DFT results

| compound | symmetry | system | theory | remark | result |
|---|---|---|---|---|---|
| alpha-Al2O3 | No. 167 | complex formed by a carbon-on-oxygen substitution and an oxygen-site vacancy (C_{O}–V_{O}), lowest-energy configuration for each charge state | HSE06 hybrid DFT | not checked against measurements | formation energy relative to the unstrained crystal at -1.5% hydrostatic volume strain, charge +2, Fermi energy at the valence band edge 102 meV; formation energy relative to the unstrained crystal at +1.5% hydrostatic volume strain, charge +2, Fermi energy at the valence band edge -111 meV; change in defect formation energy at -2% biaxial strain in the (001) plane for charge state +2, with the Fermi level at the VBM 495 meV; change in defect formation energy at +2% biaxial strain in the (001) plane for charge state +2, with the Fermi level at the VBM -145 meV; change in defect formation energy at -1% strain under uniaxial stress along [100] for charge state +2, most favorable orientation, Fermi level at the VBM 42 meV; change in defect formation energy at +1% strain under uniaxial stress along [100] for charge state +2, most favorable orientation, Fermi level at the VBM -85 meV |
| gaseous Ta(NEt)Br3 | - | name: tribromo(ethylimido)tantalum | binary-encounter-Bethe (BEB) theory on Hartree-Fock orbitals with an ωB97M-V threshold | not checked against measurements; Hartree-Fock's electronic state may differ from DFT's | total electron-impact ionization cross section at 70 eV 22.4 Å²; total electron-impact ionization cross section at 100 eV 21.4 Å²; total electron-impact ionization cross section at 200 eV 16.6 Å²; total electron-impact ionization cross section at 500 eV 9.55 Å²; total electron-impact ionization cross section at 1000 eV 5.74 Å² |
| m-ZrO2 (space group P21/c) with substitutional Gd at 6.25% and Ge at 3.12% of cation sites plus charge-compensating vacancies at 1.56% of O sites | - | zero pressure, one Zr29Gd2GeO63 SQS | r²SCAN+rVV10 | - | monoclinic β angle 99.3 deg; volume per cation 35.49 Å³ |
| reduced-density amorphous InGaZnO4 (ρ = 5.24 g cm⁻³) | - | In atom (bonded to 5 O; 4.00 Å from the defect) at an O vacancy holding two H (charge 0; as two H on metals; the missing O was bonded to 2 In and 2 Zn; nearest metals Zn at 2.1 Å, In at 2.2 Å, Zn at 2.6 Å, In at 3.2 Å and Ga at 3.4 Å) | r2SCAN meta-GGA | not checked against measurements; a learned potential made the glass; includes a lasting rearrangement of the glass; with the core hole its sign may differ | initial-state In 1s core-level shift (CLS) from the mean In binding energy in the defect-free film -0.59 eV; ΔEB(In 1s, initial state) with respect to the same site in the defect-free cell -0.07 eV |
| Gd-substituted Al0.67Sc0.33N in the rocksalt structure (Gd cation-site fraction 16.7%) | - | zero pressure, one Al24Sc16Gd8N48 SQS | r2SCAN meta-GGA | the same calculation in r2SCAN+rVV10 missed its lab check | total energy difference with respect to the wurtzite phase 181.7 meV per formula unit |
| orthorhombic CaCd2 | No. 74 | r2SCAN-optimized geometry with lattice parameters a < b < c | DFT (PBEsol) | - | ⟨vF⟩ 6.52 ×10⁵ m/s |
| vacancy-compensated Mg-doped Pca2₁ HfO2, Mg on 6.25% of cation sites and vacancies on 3.12% of O sites | - | (111) layer biaxially strained by 0%, one Hf30Mg2O62 quasirandom cell, no configurational averaging | r²SCAN+rVV10 | - | average transverse effective charge Z*T of Mg 2.26 e; average transverse effective charge Z*T of Hf 5.13 e; average transverse effective charge Z*T of O -2.56 e |
| LaF3(0001) | - | reaction La* + 3 F* + 3 C2H6(g) → La vacancy + La(C2H5)3(g) + 3 HF(g) at a top La atom (originally bonded to 9 F), 1.33 nm² cell | ωB97M-V//r²SCAN+rVV10 | r2SCAN+rVV10 missed its lab check on which materials etch | overall reaction energy per removed atom 14.86 eV |
| clean Co(0001) surface | - | B atom (in BCl; bonded to Cl, and to 3 Co of the surface) of reacted BCl3 (split into BCl (on Co) and 2 × Cl (on Co)), surface coverage 1.19 nm⁻² | r²SCAN ΔSCF on r²SCAN+rVV10 geometries | its lab check passed, but had no case like this; other products may be lower | B 1s core-level binding energy (CLBE, Fermi-level reference, aligned to one measured peak) 189.07 eV |
| diamond cubic Si | - | zinc-vacancy complex (Zn_{Si}–V_{Si}), Q = -1, S = 1/2, point group ~Cs | DD-PBE0 on HSE06 geometries | - | total spin population on the Si atoms 0.99 electrons; total spin population on the Zn atoms 0.01 electrons |
| clean (110)-oriented RuO2 surface | - | H2 adsorbed, 1.18 nm² surface unit cell, gas-phase pressure of 10 Pa | transition-state theory on r²SCAN+rVV10 | r2SCAN+rVV10's magnetism here may be an artefact | log10 of the equilibrium site occupancy (fraction of sites) by the intact molecule at 250 °C, neglecting reactions -6.2 |
| P-substituted 3C-SiC (F-43m, 0.926% of the Si sublattice, dopant concentration 4.5×10²⁰ cm⁻³) | - | neutral dopants on a regular lattice, r2SCAN cell of the dopant-free crystal | r2SCAN meta-GGA | not checked against measurements | SOC-induced change in EF − E_CBM (undoped host, rigid-band approximation, same electron concentration) -0.001 eV |
| GaAl7N8 | Cm | interstitial Co, an ordered alloy | HSE06 hybrid DFT | a lower state may be missing; this method missed its lab check on levels | ZPL energy for electron capture by the +2 charge state 3.94 eV; Franck–Condon shift for electron capture at charge +2 0.78 eV; photoluminescence peak energy for radiative recombination of a conduction-band electron with the defect in charge state +2 3.16 eV; FWHM at 300 K of the luminescence from electron capture by a centre of charge +2 0.61 eV |
| bare Mo(110) | - | Cl atom (in ClMoO; bonded to Mo, and to Mo of the surface) of reacted MoOCl4 (split into ClMoO (on Mo) and 3 × Cl (on Mo)), coverage 0.89 per nm² | r²SCAN ΔSCF on r²SCAN+rVV10 geometries | not checked against measurements; other products may be lower | ΔEB(Cl 2p3/2) relative to Mo-bonded Cl in MoOCl4 gas with the surface's pre-adsorption work function added -2.32 eV; Cl 2p3/2 binding-energy shift excluding final-state relaxation, relative to Cl bound to Mo in gaseous MoOCl4 and aligned to the vacuum level by adding the adsorbate-free work function -0.16 eV; final-state effect on the Cl 2p3/2 core-electron binding energy shift from Cl bonded to Mo in gaseous MoOCl4, with energy scales aligned by adding the adsorbate-free surface's work function -2.16 eV |
| W(110) + 14.2 H/nm² (adsorbed on the bare surface) | - | removal of one surface atom as W(g), 0.85 nm² surface cell | RPBE//r²SCAN+rVV10 | not checked against measurements; an upper bound | energy of removal at the most favourable site found, using surface ligands where any are needed 8.79 eV |
| tetragonal Pt2Si | No. 139 | native silicon interstitial (Si_{i}) | r²SCAN + dilute-defect thermodynamics | not checked against measurements | E_f,eff (low T, stoichiometric composition) 3.16 eV |
| anatase TiO2 with 2 Ga for Ti and 2 Cl for O in 8 formula units | - | lowest arrangement found, stress-free, space group P21, the ideal anatase cell's axes a ≤ b | DFT-LDA | the same calculation in PBEsol on the r2SCAN+rVV10 structure missed its lab check; the anatase cell is probably only metastable | electronic contribution to the permittivity along a 5.81; ε∞ (E ∥ b) 5.81; ε∞ (E ∥ c) 5.17 |
| an isolated pair of neutral I and Hf atoms | - | lowest electronic state found, classical scattering by the repulsive part of the potential, by centre-of-mass energy | scalar-relativistic MP2 | not checked against measurements; less sure, as one determinant describes the pair poorly | momentum-transfer cross section at 100 eV 5.82 Å²; momentum-transfer cross section at 300 eV 3.69 Å²; momentum-transfer cross section at 1000 eV 2.08 Å² |
| orthorhombic LuSi | No. 63 | jump of one matrix silicon atom into an adjacent vacant silicon site, migration path of 3.75 Å, initial-to-final site vector (0, 0, -1) in crystal coordinates | PBEsol + a wind-force scattering model | the same calculation in r2SCAN missed its lab check; its sign is often wrong in transition metals | K (= Z*w·ρ, j ∥ jump direction, negative along the electron flow) -95 micro-ohm cm |
| cubic Sc2O3 | No. 206 | aluminum-on-scandium substitution (Al_{Sc}), lowest-energy configuration for each charge state | DD-r²SCAN | not checked against measurements | relaxation volume ΔV_rel of the -1 charge state, Fermi energy at the valence band edge -5.6 Å³; defect relaxation volume in charge state -1 at EF = E_CBM -6.9 Å³ |
| amorphous Ta2O5 surface with an OH density of 4.7 nm⁻² | - | butylphosphonic acid adsorbed, 1.27 nm² surface unit cell, gas-phase pressure of 10 Pa | transition-state theory on rev-vdW-DF2//r²SCAN+rVV10 | not checked against measurements; one patch of a glass that a learned potential made; the slab has a lower form | log10 of the equilibrium site occupancy (fraction of sites) by the intact molecule at 250 °C, neglecting reactions 0.0 |
| cyclo-CH(SiH3)CHCHCHCH/NiSi(111) (Ni/Si termination) | - | - | rev-vdW-DF2 | - | change in zero-point energy upon adsorption 0.02 eV; q_ads (Bader) -1.89 e; ΔΦ upon adsorption (1 adsorbate per 1.16 nm²) -0.28 eV; highest harmonic vibrational frequency of the adsorbate 3016 cm^-1 |
| AuCu3-type YIn3 | Pm-3m | r2SCAN structure | PBEsol + Boltzmann transport with a constant mean free path | not checked against measurements | relative resistivity change in a transverse magnetic field (orbital effect, averaged over three axes, B times mean free path of 100 T nm) 1.9 %; relative resistivity change in a transverse magnetic field (orbital effect, averaged over three axes, B times mean free path of 1000 T nm) 40 %; longitudinal Lorentz-force magnetoresistance Δρ/ρ0 (three-axis mean, B × mean free path = 100 T nm) 1.4 %; longitudinal Lorentz-force magnetoresistance Δρ/ρ0 (three-axis mean, B × mean free path = 1000 T nm) 23 % |
| vacancy-compensated Ba-doped Pca2₁ ZrO2, Ba on 3.12% of cation sites and vacancies on 1.56% of O sites | - | (001) film, 0% biaxial strain, Zr31BaO63 SQS cell, homogeneous polarization switching via Pbcm with O crossing the cation planes | r²SCAN+rVV10 | - | mean anion displacement between the two polarization states, relative to the cations 0.677 Å; effective charge of an anion over its travel -2.03 e |
| gas-phase abstraction Ru(cymene)(chd) + H → Ru(cyclo[C(CH(CH3)2)CHCHC(CH2)CHCH])(chd) + H2 | - | chd: 1,3-cyclohexadiene, cymene: p-cymene | ωB97X-D3(BJ) | - | C–H bond distance (reacting bond, first reactant) 1.10 Å; BO_Mayer(C–H) of the reacting bond in reactant 1 0.96; Hirshfeld atomic charge on ruthenium in reactant 1 0.32 e; net atomic charge on the first reactant's reaction-site C from Hirshfeld population analysis -0.11 e |
| aqueous cleavage of the Si-H bond of Si(SiH3)3-H (a cluster model of silicon) by water (helped by ethylenediamine) | - | associative attack at 1 molar etchant, with 3 more water molecules included explicitly | LC-ωPBE-D3(BJ)/SMD//B3LYP-D4 | this method missed its lab check | free energy of activation ΔG_act (25 °C, max. rise from reactants or any prior minimum) 88.8 kJ/mol; log10 of the reaction rate per bond in 1/s from the Eyring equation at 25 °C with 1 M etchant -2.8 |
| gas-phase reaction V(NtBu)(OtBu)3 → V(NtBu)(OH)(OtBu)2 + Me2C=CH2 | - | - | ωB97M-V//PBE0-D3(BJ) | not checked against measurements | heat of reaction at 298 K (ΔH, negative if exothermic) 75.6 kJ/mol; Gibbs free energy of reaction at 298 K and 1 bar 15 kJ/mol; Gibbs free energy of reaction at 500 K and 1 bar -29 kJ/mol; Gibbs free energy of reaction at 700 K and 1 bar -72 kJ/mol |
| HF2⁻ attack on Si(SiH3)3-H (a cluster representing silicon) with Si–H cleavage in water | - | associative attack at 1 molar etchant, with 3 more water molecules included explicitly | PBE0-D3(BJ)/SMD//B3LYP-D4 | this method missed its lab check; the change with temperature is unreliable | log10 of the reaction rate per bond in 1/s from the Eyring equation at 80 °C with 1 M etchant -1.0 |
| 4H-SiC | P63mc | In on C's site, 4H polytype, hexagonal (h) C site, charge -1, no free-carrier scattering, 1e20 defects/cm³ | PBEsol (partly with r²SCAN force constants) + T-matrix and Boltzmann transport | the same calculation in r2SCAN missed its lab check on dopants that give free carriers; the defect's scattering is probably a little low; from a small supercell, whose images affect the defect strongly | lattice thermal conductivity perpendicular to the c axis at 300 K 135 W/m-K; lattice thermal conductivity along the c axis at 300 K 124 W/m-K |
| the aqueous equilibrium [Ni(H2O)6]²⁺ + C2H6O2 ⇌ [Ni(C2H6O2)(H2O)4]²⁺ + 2 H2O | - | ligand, in any protonation state: ethylene glycol | PBE0-D3(BJ)/SMD//B3LYP-D4 with 12 explicit outer waters | the same calculation in ωB97M-V/SMD missed its lab check; the method's mean absolute error on like measurements is 2.2 log units | log stability constant (log₁₀ K) at 25 °C 2.9 |
| monoclinic ZrO2 | - | nitrogen-on-oxygen substitution (N_{O}), defect of charge -1 on a 3-coordinated O site, orientation average, excluding phonon scattering by free carriers | PBEsol (partly with r²SCAN force constants) + T-matrix and Boltzmann transport | the same calculation in r2SCAN missed its lab check on dopants that give free carriers; the defect's scattering is probably a little low; the host's anharmonic force constants fit less well than usual | κ_lat(300 K) at a defect concentration of 1×10¹⁷ cm⁻³ 10.7 W/m-K; κL at 300 K with 1 × 10¹⁸ defects/cm³ 10.7 W/m-K; lattice thermal conductivity at 300 K for a defect concentration of 1 × 10¹⁹ cm⁻³ 10.7 W/m-K; lattice thermal conductivity (LTC) with 1 × 10^20 defects/cm^3 at T = 300 K 10.5 W/m-K; κph (T = 300 K, n_def = 1 × 10²¹ cm⁻³) 9.10 W/m-K |
| gaseous MoO(OMe)2 | - | name: dimethoxooxomolybdenum | r²SCAN-D4//ωB97X-D3(BJ) | not checked against measurements | vertical detachment energy of the anion 1.03 eV |